Computed values

[a mean-field microkinetic model on r2SCAN+rVV10//rev-vdW-DF2 (worse than guessing on published processes)] thermal-mode ALD Mo on Mo(110) (precursor: Mo(CO)6, co-reactant: H2O2), doses: 10 Pa for 2 s then 100 Pa for 10 s, with 5 s purges (remark: this model missed its lab check; the model has no sink for the precursor's carbon, so any that stays limits growth; saturation is unsure, as dense layers rebuild the surface; unlimited, CVD-like growth from an endless supply of gas, with solid MoO2 favoured): net Mo atom uptake per ALD cycle at 200 °C = 10 atoms/nm²
[r2SCAN meta-GGA] β-Si3N4, Si_N-H_i pair, energetically preferred configuration in each charge state (remark: the pair may not be bound; its two charges lie on unlike sites or axes; not checked against measurements): (2+/0) charge transition level above the VBM = 1.09 eV, pressure coefficient of the energy separation from the VBM up to the (+2/0) level = -9 meV/GPa, pressure coefficient of the (+2/0) transition level relative to the conduction band, as depth below the CBM = 23 meV/GPa
[r2SCAN ΔSCF] amorphous Ga2O3, Ga atom (neighbours O at 1.76, 1.85 and 1.90 Å; H at 1.56 Å; nearest metal Ga at 3.09 Å; 1.56 Å from the defect) at an O vacancy holding one H (charge +1; as H on metal; the missing O was bonded to 4 Ga; nearest metals Ga at 1.8 Å, Ga at 2.1 Å, Ga at 2.2 Å, Ga at 2.3 Å and Ga at 3.4 Å) (remark: not checked against measurements; a learned potential made the glass; without the cell's charged background, about 0.2 eV higher per unit of positive charge): Ga 2p binding energy relative to the average for gallium in the defect-free film = 0.02 eV
[harmonic transition-state theory on RPBE//rev-vdW-DF2] reaction SiH2Cl2* → SiH2Cl* + Cl* on Si-terminated C54-TiSi2(111) precovered with 10.3 Cl per nm², supercell area of 1.36 nm² (remark: the surface itself rearranges; the layer rearranges into a lower form than its reference; an adsorbed state may be short-lived; the layer has a lower arrangement that the search missed; counts from the reactant's rearranged layer; may include a further rebuilding of the surface; only an estimate, as no saddle converged): log10(k_rev/s⁻¹) at 300 °C, per site at unit coverages = -12.0
[r2SCAN+rVV10] perovskite CaTiO3 with 1 Mg for Ti and 2 La for Ca in 8 formula units, lowest arrangement found, stress-free, space group P1 (remark: not checked against measurements): relative contribution of O orbitals to the VB edge = 0.94, proportion of the conduction band edge derived from titanium states = 0.94
[TASK] oxygen vacancy near the a-Al2O3/a-SiO2 interface, layer: amorphous Al2O3, distance from interface 1: 1.2 Å, bonded atoms: 3 Al (remark: one site in one model; a nearby site is lower; a lower state of another sort isn't counted; includes a wider rearrangement of the stack; a lower structure may be missing; the same calculation in HSE06 missed its lab check): trap energy ET − EV for the +2/0 transition, with respect to the a-Al2O3 valence band = 3.52 eV
[r2SCAN+rVV10] Si(001)-(2×1):H surface (termination intact outside the sites involved), band of the Ge-Si stretch of SiH3 bonded to Ge (mixed with the motion of the slab's own bonds; one mode per cell) at the reacting site after the step SiH3Cl(g) → SiH3* + Cl* (at neighbouring atoms of two dimers in one row (bare Ge and bare Ge)), 2.4 nm² surface cell (remark: the product may have lower forms): average length of the stretching bonds = 2.377 angstrom, longitudinal Cartesian force constant between the bonded atoms = 8.5 eV/Å²
[DFT (PBEsol)] perovskite SrTiO3 with 1 Zr for Ti in 4 formula units, (110) film at +2% biaxial strain, space group P1, pseudocubic axes a ≤ b, single domain at 0 K and fixed strain (remark: the same calculation in r2SCAN+rVV10 missed its lab check; for one orientation of the dopants; seems to include a switch that may be irreversible; the cell is polar, so this may be a frozen ferroelectric's response; r2SCAN+rVV10 missed a lab check of how strain shifts anatase's soft mode; omits the quantum motion that keeps real SrTiO3 non-polar): induced polarization along the film normal at E = 1 MV/cm (softer bias polarity) = 20.33 μC/cm², energy-storage density W at 1 MV/cm normal to the film in the softer sense = 7.88 J/cm³
[r2SCAN meta-GGA] amorphous In-Zn-O with In:Zn = 1:3, 81 O atoms, pristine, quenched model 4 (remark: not checked against measurements; a learned potential made the glass): SD over atoms of the O 1s chemical shift (initial state) = 0.27 eV, lowest O 1s binding energy relative to the mean over O atoms (initial state) = -0.55 eV, largest positive deviation of the initial-state O 1s core-electron binding energy (CEBE) from its mean over the atoms = 0.70 eV
[r2SCAN with a full core hole] InGaZnO4 in a low-density amorphous state at 4.75 g/cm³, O atom (of a hydroxyl; neighbours Ga at 1.81 Å (which has 4 O), Zn at 1.96 Å (4 O); H at 1.034 Å; 1.03 Å from the defect) at interstitial H (charge +1; as a hydroxyl; nearest metals Ga at 2.2 Å, Zn at 2.3 Å, Zn at 2.4 Å, In at 3.1 Å and Ga at 3.1 Å), broadened by 1 eV, energy scale aligned to the experimental peak of ZnO (remark: such values missed their lab check; a learned potential made the glass; includes a lasting rearrangement of the glass): O K-edge absorption threshold (taken at a cross-section of 0.25 Mb) = 533.09 eV, E_centroid (O K-edge XAS, 528–548 eV) = 539.59 eV, O K-edge NEXAFS peak position (1st of 3) = 536.3 eV, O K-edge absorption peak energy (2nd of 3 peaks) = 537.6 eV, position of the 3rd of 3 oxygen K-edge X-ray absorption peaks = 540.3 eV
[PBEsol ΔSCF on r2SCAN+rVV10 geometries] hydroxylated (-111) surface of monoclinic HfO2 with 2.3 terminal and 2.3 bridging OH groups per nm², F atom (bonded to Mo; F-Mo 1.86 Å) of intact adsorbed MoF6, adsorbed at a surface density of 0.76 × 10¹⁴ per cm² (remark: not checked against measurements; partly dissociated, with a bond stretched by over 18%): chemical shift ΔEb of the fluorine 1s binding energy relative to fluorine bonded to molybdenum in MoF6 vapour = -3.41 eV
[RPBE + harmonic transition-state theory on rescaled r2SCAN geometries and vibrations] Ru (P63/mmc), Cl migration by the interstitial mechanism, in the fastest direction, nearly isotropic, under 1 bar each of HCl and H2, as if the solution stayed dilute and no compound formed (remark: not checked against measurements; the small cell strains the interstitial, raising its energy; the small cell strains the saddle, raising its energy): log10 permeability in atoms/(m·s) at 100 °C = -99.6, log10 permeability in atoms/(m·s) at 400 °C = -47.7, log10 permeability in atoms/(m·s) at 800 °C = -23.5